InGaZnO4 in the amorphous state, In atom (bonded to 5 O at 2.06 to 2.51 Å), pristine, quenched model 4 | LAK on r²SCAN geometries (remark: such values missed their lab check, which had only other elements; a learned potential made the glass) | ¹¹⁵In NMR quadrupolar coupling parameter C_Q 288 MHz